First-principles data

rutile TiO2 with 1 Ga for Ti and 1 interstitial Li in 8 formula units, lowest arrangement found, stress-free, space group P-1, the ideal rutile cell's axes a ≤ b, single domain at 0 K and fixed strain by DFT-PBEsol (remark: the same calculation in r2SCAN+rVV10 missed its lab check; a very soft mode makes the permittivity uncertain along one axis; functionals disagree over twofold along one direction; undoped rutile TiO2 comes out much too soft) => average static dielectric constant 352, static dielectric constant ε_0 in the a direction 387, static κ along the b axis 520, total (ionic + electronic) dielectric constant in the c direction 155
Al,Ti-codoped polar orthorhombic (Pca2_1) Hf0.5Zr0.5O2 with Al on 12.5% and Ti on 6.25% of the cation sites and compensating vacancies on 3.12% of the O sites, fully relaxed, single Hf13Zr13Al4Ti2O62 SQS by DFT-r2SCAN (remark: the polar phase is strongly distorted; a more distorted form of the stress-free polar phase is lower) => orientationally averaged static dielectric constant, clamped cell 24.1, static dielectric tensor component ε_11 at fixed strain, with 1 along the long axis a 20.9, strain-clamped static dielectric constant ε_bb 24.5, κ along the polar axis c (static, fixed strain) 26.8
polar orthorhombic (Pca21) ZrO2 with Al on 6.25% of the cation sites, compensating vacancies on 1.56% of the O sites and uncompensated vacancies on 1.56% of the O sites, stress-free, one quasi-random Zr30Al2O62 cell by r2SCAN+rVV10 (remark: not checked against measurements) => orientationally averaged static dielectric constant, clamped cell 27.3, one third of the trace of the optical dielectric tensor 5.17, static dielectric tensor component ε_11 at fixed strain, with 1 along the long axis a 21.6, strain-clamped static dielectric constant ε_bb 27.3, κ along the polar axis c (static, fixed strain) 33.1
monoclinic (P21/c) Hf0.5Zr0.5O2 with Sr on 3.12% of the cation sites and compensating vacancies on 1.56% of the O sites, clamped to the polar phase's (001) plane at -2% biaxial strain, in its own lowest orientation, one quasi-random Zr16Hf15SrO63 cell by DFT-PBEsol (remark: not checked against measurements) => orientationally averaged static dielectric constant, clamped cell 18.6, out-of-plane static permittivity at fixed strain, long axis along the film normal and twofold axis in plane 16.0, one third of the trace of the optical dielectric tensor 5.12, smallest eigenvalue of the static ε_r tensor at zero strain change 15.7, intermediate principal clamped static permittivity ε^S 19.7, highest principal component of the static clamped-strain permittivity 20.5
polar Pca2₁ HfO2 containing Be on 3.12% of cation sites together with compensating O-site vacancies on 1.56% of O sites, (111) film, in-plane biaxial strain +2%, a single quasi-random Hf31BeO63 configuration by DFT-PBEsol (remark: not checked against measurements) => orientationally averaged static dielectric constant, clamped cell 24.5, static relative permittivity ε_r along the film normal at constant strain 24.1, one third of the trace of the optical dielectric tensor 5.02, static dielectric tensor component ε_11 at fixed strain, with 1 along the long axis a 20.7, strain-clamped static dielectric constant ε_bb 26.7, κ along the polar axis c (static, fixed strain) 26.1
Ge-substituted rutile TiO2 (1 Ge_Ti per 8-f.u. cell), (001)-oriented single-domain C2/m film, biaxial misfit strain u_m = -2%, parent rutile axes ordered a ≤ b, 0 K, fixed-strain boundary conditions by DFT-PBEsol (remark: the same calculation in r2SCAN+rVV10 missed its lab check; undoped rutile TiO2 comes out much too soft) => average static dielectric constant 132, zero-frequency dielectric constant for E ⊥ film plane 162, static dielectric constant ε_0 in the a direction 118, static κ along the b axis 118, total (ionic + electronic) dielectric constant in the c direction 162
rutile TiO2 with 1 Hf for Ti in 8 formula units, stress-free, space group C2/m, the ideal rutile cell's axes a ≤ b, single domain at 0 K and fixed strain by DFT (LDA) (remark: the same calculation in r2SCAN+rVV10 missed its lab check; undoped rutile TiO2 comes out much too soft) => average static dielectric constant 188, static dielectric constant ε_0 in the a direction 170, static κ along the b axis 170, total (ionic + electronic) dielectric constant in the c direction 223
polar Pca2₁ HfO2 containing Nd on 18.8% of cation sites together with compensating O-site vacancies on 4.69% of O sites, fully relaxed, single Hf26Nd6O61 SQS by DFT (LDA) (remark: the polar phase is strongly distorted) => orientationally averaged static dielectric constant, clamped cell 22.9, static dielectric tensor component ε_11 at fixed strain, with 1 along the long axis a 21.5, strain-clamped static dielectric constant ε_bb 23.6, κ along the polar axis c (static, fixed strain) 23.5
P21/c ZrO2 with 6.25% of the cations replaced by Mn, charge-balanced by O vacancies at 3.12% site concentration, fully relaxed, single Zr30Mn2O62 SQS by DFT-r2SCAN => orientationally averaged static dielectric constant, clamped cell 19.7, smallest eigenvalue of the static ε_r tensor at zero strain change 16.7, intermediate principal clamped static permittivity ε^S 20.7, highest principal component of the static clamped-strain permittivity 21.8
tin-doped Hf0.5Zr0.5O2 in the polar Pca2_1 phase, Sn on 12.5% of cation sites, fully relaxed, single Hf14Zr14Sn4O64 SQS by DFT-PBEsol => orientationally averaged static dielectric constant, clamped cell 24.2, static dielectric tensor component ε_11 at fixed strain, with 1 along the long axis a 20.4, strain-clamped static dielectric constant ε_bb 26.1, κ along the polar axis c (static, fixed strain) 26.2
Hf-substituted rutile TiO2 (2 Hf_Ti per 8-f.u. cell), one quasi-random cell, stress-free, space group P1, the ideal rutile cell's axes a ≤ b, single domain at 0 K and fixed strain by r2SCAN+rVV10 with PBEsol's Born charges and ε∞ (remark: this method missed its lab check; the cell is polar, so this may be a frozen ferroelectric's response; undoped rutile TiO2 comes out much too soft) => average static dielectric constant 96.6, static dielectric constant ε_0 in the a direction 93.3, static κ along the b axis 102, total (ionic + electronic) dielectric constant in the c direction 94.1
polar Pca2₁ HfO2 containing Sr on 6.25% of cation sites together with compensating O-site vacancies on 3.12% of O sites, (111) film, in-plane biaxial strain +2%, a single quasi-random Hf30Sr2O62 configuration by DFT-r2SCAN (remark: not checked against measurements; the polar phase is strongly distorted) => orientationally averaged static dielectric constant, clamped cell 27.7, static relative permittivity ε_r along the film normal at constant strain 27.3, one third of the trace of the optical dielectric tensor 4.57, static dielectric tensor component ε_11 at fixed strain, with 1 along the long axis a 21.8, strain-clamped static dielectric constant ε_bb 27.2, κ along the polar axis c (static, fixed strain) 34.1
tetragonal P42/nmc HfO2 co-doped with Sc on 3.12% of cation sites and H on 1.56% of anion sites, fully relaxed, single Hf31ScO63H SQS by DFT (LDA) (remark: the same calculation in r2SCAN+rVV10 missed its lab check; functionals disagree widely) => orientationally averaged static dielectric constant, clamped cell 54.5, smallest eigenvalue of the static ε_r tensor at zero strain change 18.4, intermediate principal clamped static permittivity ε^S 71.8, highest principal component of the static clamped-strain permittivity 73.4
tetragonal (P42/nmc) ZrO2 with Ce on 18.8% of the cation sites, stress-free, one quasi-random Zr26Ce6O64 cell by DFT (LDA) (remark: the same calculation in r2SCAN+rVV10 missed its lab check) => orientationally averaged static dielectric constant, clamped cell 37.0, smallest eigenvalue of the static ε_r tensor at zero strain change 25.8, intermediate principal clamped static permittivity ε^S 41.2, highest principal component of the static clamped-strain permittivity 43.9
tetragonal (P42/nmc) ZrO2 with Ga on 12.5% of the cation sites and F on 6.25% of the anion sites, stress-free, one quasi-random Zr28Ga4O60F4 cell by DFT-PBEsol (remark: the same calculation in r2SCAN+rVV10 missed its lab check; the tetragonal cell is distorted, and is tetragonal only on average) => orientationally averaged static dielectric constant, clamped cell 34.1, smallest eigenvalue of the static ε_r tensor at zero strain change 19.6, intermediate principal clamped static permittivity ε^S 40.6, highest principal component of the static clamped-strain permittivity 42.0
aluminum and vanadium co-doped ZrO2, monoclinic P21/c polymorph, 9.38% and 9.38% of cation sites respectively, fully relaxed, single Zr26Al3V3O64 SQS by r2SCAN+rVV10 => orientationally averaged static dielectric constant, clamped cell 21.4, smallest eigenvalue of the static ε_r tensor at zero strain change 16.7, intermediate principal clamped static permittivity ε^S 22.7, highest principal component of the static clamped-strain permittivity 24.7
P21/c Hf0.5Zr0.5O2 with 3.12% of the cations replaced by Ba, charge-balanced by O vacancies at 1.56% site concentration, lattice-matched to the polar phase's (111) plane under +1% biaxial strain, own minimum-energy orientation, cation disorder from a single Zr16Hf15BaO63 SQS by DFT-PBEsol (remark: not checked against measurements) => orientationally averaged static dielectric constant, clamped cell 20.8, clamped static out-of-plane κ for a long axis about 55° and a 2-fold axis about 55° to the film normal, the normal lying in the obtuse angle 22.5, one third of the trace of the optical dielectric tensor 5.31, smallest eigenvalue of the static ε_r tensor at zero strain change 18.0, intermediate principal clamped static permittivity ε^S 21.7, highest principal component of the static clamped-strain permittivity 22.8
Ge-substituted rutile TiO2 (1 Ge_Ti per 8-f.u. cell), fully strained (101) epi film on RuO2, SG P-1, ideal rutile axes, single domain, 0 K, const. strain by DFT-PBEsol (remark: the same calculation in r2SCAN+rVV10 missed its lab check; undoped rutile TiO2 comes out much too soft) => average static dielectric constant 137, zero-frequency dielectric constant for E ⊥ film plane 175, static dielectric constant ε_0 in the a direction 136, static κ along the b axis 107, total (ionic + electronic) dielectric constant in the c direction 169
t-phase HfO2 (P42/nmc) with 3.12% Mg (cation-site basis) and 1.56% compensating O vacancies (O-site basis), fully relaxed, single Hf31MgO63 SQS by DFT-PBEsol (remark: the same calculation in r2SCAN+rVV10 missed its lab check; the tetragonal cell is distorted, and is tetragonal only on average; the cell is held, and may deform if free; linear only in small fields) => orientationally averaged static dielectric constant, clamped cell 68.4, smallest eigenvalue of the static ε_r tensor at zero strain change 19.9, intermediate principal clamped static permittivity ε^S 74.5, highest principal component of the static clamped-strain permittivity 110.6
polar orthorhombic (Pca21) ZrO2 with Zn on 3.12% of the cation sites and compensating vacancies on 1.56% of the O sites, stress-free, one quasi-random Zr31ZnO63 cell by r2SCAN+rVV10 => orientationally averaged static dielectric constant, clamped cell 25.1, static dielectric tensor component ε_11 at fixed strain, with 1 along the long axis a 21.1, strain-clamped static dielectric constant ε_bb 26.4, κ along the polar axis c (static, fixed strain) 27.8
polar Pca2₁ Hf0.5Zr0.5O2 containing Ba on 6.25% of cation sites together with compensating O-site vacancies on 3.12% of O sites, (111) film, in-plane biaxial strain +2%, a single quasi-random Hf15Zr15Ba2O62 configuration by DFT-PBEsol (remark: not checked against measurements; the polar phase is strongly distorted) => orientationally averaged static dielectric constant, clamped cell 32.8, static relative permittivity ε_r along the film normal at constant strain 29.9, one third of the trace of the optical dielectric tensor 5.23, static dielectric tensor component ε_11 at fixed strain, with 1 along the long axis a 25.0, strain-clamped static dielectric constant ε_bb 30.3, κ along the polar axis c (static, fixed strain) 43.0
P21/c ZrO2 with 12.5% of the cations replaced by Ge, fully relaxed, single Zr28Ge4O64 SQS by DFT-HSE06 (remark: the monoclinic phase is strongly distorted) => orientationally averaged static dielectric constant, clamped cell 20.0, smallest eigenvalue of the static ε_r tensor at zero strain change 16.3, intermediate principal clamped static permittivity ε^S 20.7, highest principal component of the static clamped-strain permittivity 22.9
P21/c HfO2 with 6.25% of the cations replaced by Al, charge-balanced by O vacancies at 1.56% site concentration, lattice-matched to the polar phase's (111) plane under +2% biaxial strain, own minimum-energy orientation, cation disorder from a single Hf30Al2O63 SQS by DFT (LDA) (remark: not checked against measurements) => orientationally averaged static dielectric constant, clamped cell 18.6, clamped static out-of-plane κ for a long axis about 55° and a 2-fold axis about 55° to the film normal, the normal lying in the obtuse angle 18.5, one third of the trace of the optical dielectric tensor 5.03, smallest eigenvalue of the static ε_r tensor at zero strain change 15.6, intermediate principal clamped static permittivity ε^S 19.1, highest principal component of the static clamped-strain permittivity 21.0
polar orthorhombic HfO2 (space group Pca2_1) with 12.5% of the cations replaced by Ga and 12.5% by Ta, fully relaxed, single Hf24Ga4Ta4O64 SQS by DFT-r2SCAN (remark: the polar phase is strongly distorted) => orientationally averaged static dielectric constant, clamped cell 31.6, static dielectric tensor component ε_11 at fixed strain, with 1 along the long axis a 18.5, strain-clamped static dielectric constant ε_bb 35.0, κ along the polar axis c (static, fixed strain) 41.3
Pca21-phase ZrO2 in which Si fills adjacent cation planes normal to b in turn, on 6.25% of the cation sites, Zr30Si2O64 cell at its equilibrium lattice parameters by DFT-PBEsol => orientationally averaged static dielectric constant, clamped cell 28.9, static dielectric tensor component ε_11 at fixed strain, with 1 along the long axis a 22.0, strain-clamped static dielectric constant ε_bb 29.7, κ along the polar axis c (static, fixed strain) 35.0
polar orthorhombic (Pca21) Hf0.5Zr0.5O2 with Ti on 6.25% of the cation sites, (001) film at -1% biaxial strain, one quasi-random Hf15Zr15Ti2O64 cell by DFT-PBEsol (remark: not checked against measurements) => orientationally averaged static dielectric constant, clamped cell 25.2, static relative permittivity ε_r along the film normal at constant strain 25.9, one third of the trace of the optical dielectric tensor 5.48, static dielectric tensor component ε_11 at fixed strain, with 1 along the long axis a 22.2, strain-clamped static dielectric constant ε_bb 27.6, κ along the polar axis c (static, fixed strain) 25.9
rocksalt MgO, (001) film at 0% biaxial strain, space group Fm-3m, pseudocubic axes a ≤ b, single domain at 0 K and fixed strain by DFT (LDA) (remark: not checked against measurements; r2SCAN+rVV10 misses the rise in permittivity seen in real (Be,Mg)O films) => average static dielectric constant 9.41, zero-frequency dielectric constant for E ⊥ film plane 9.41, static dielectric constant ε_0 in the a direction 9.41, static κ along the b axis 9.41, total (ionic + electronic) dielectric constant in the c direction 9.41
a (110) superlattice of rutile TiO2 and HfO2, 1 and 3 cation planes in turn, stress-free, space group Pm, the ideal rutile cell's axes a ≤ b, single domain at 0 K and fixed strain by r2SCAN+rVV10 with PBEsol's Born charges and ε∞ (remark: this method missed its lab check; the cell is polar, so this may be a frozen ferroelectric's response; undoped rutile TiO2 comes out much too soft) => average static dielectric constant 30.1, static dielectric constant perpendicular to the layers 29.5, static dielectric constant ε_0 in the a direction 29.2, static κ along the b axis 29.2, total (ionic + electronic) dielectric constant in the c direction 31.9
polar orthorhombic (Pca21) ZrO2 with Y on 12.5% of the cation sites and F on 6.25% of the anion sites, stress-free, one quasi-random Zr28Y4O60F4 cell by DFT-HSE06 => orientationally averaged static dielectric constant, clamped cell 23.7, static dielectric tensor component ε_11 at fixed strain, with 1 along the long axis a 20.5, strain-clamped static dielectric constant ε_bb 24.7, κ along the polar axis c (static, fixed strain) 25.9
monoclinic P21/c HfO2 with 3.12% anion-site N doping and 1.56% of O sites vacant for charge compensation, Hf32O61N2 cell at its equilibrium lattice parameters by r2SCAN+rVV10 => orientationally averaged static dielectric constant, clamped cell 17.3, smallest eigenvalue of the static ε_r tensor at zero strain change 14.6, intermediate principal clamped static permittivity ε^S 18.1, highest principal component of the static clamped-strain permittivity 19.1
S-substituted rutile TiO2 (1 S_O per 8-f.u. cell), stress-free, space group Cm, the ideal rutile cell's axes a ≤ b, single domain at 0 K and fixed strain by DFT-PBEsol (remark: the same calculation in r2SCAN+rVV10 missed its lab check; the cell is polar, so this may be a frozen ferroelectric's response; undoped rutile TiO2 comes out much too soft) => average static dielectric constant 73.0, static dielectric constant ε_0 in the a direction 63.7, static κ along the b axis 60.1, total (ionic + electronic) dielectric constant in the c direction 95.2
rutile TiO2, (101) film at -0.5% biaxial strain, space group P21/c, the ideal rutile cell's axes, single domain at 0 K and fixed strain by DFT-PBEsol (remark: the same calculation in r2SCAN+rVV10 missed its lab check; functionals disagree over twofold along one direction; its symmetry isn't settled; undoped rutile TiO2 comes out much too soft) => average static dielectric constant 550, zero-frequency dielectric constant for E ⊥ film plane 890, static dielectric constant ε_0 in the a direction 370, static κ along the b axis 335, total (ionic + electronic) dielectric constant in the c direction 930